Computed values

compound	symmetry	functional	bulk elastic modulus [GPa]
ZnCd2O3	Imm2	r2SCAN	119